r2SCAN+rVV10 run on Nb2WSe2S4 (Cm) finished: PDOS(E_F) of niobium 4d orbitals per eV per atom of Nb = 0.72, PDOS(E_F) of tungsten 5d orbitals per eV per atom of W = 0.26, PDOS(E_F) of selenium 4p orbitals per eV per atom of Se = 0.044, PDOS(E_F) of sulfur 3p orbitals per eV per atom of S = 0.092
r2SCAN run on LaAg2Ga2 (I4/mmm) finished: PDOS(E_F) of lanthanum 5d orbitals per eV per atom of La = 0.94, PDOS(E_F) of lanthanum 4f orbitals per eV per atom of La = 0.083, PDOS(E_F) of silver 4d orbitals per eV per atom of Ag = 0.069, PDOS(E_F) of gallium 4s orbitals per eV per atom of Ga = 0.050, PDOS(E_F) of gallium 4p orbitals per eV per atom of Ga = 0.47